First-principles data

Q: What does rVV10 give for CSe₂ in Pbcn (at 3 GPa)?
A: The enthalpy difference with respect to the P42/mnm structure is -23.01 meV atom⁻¹.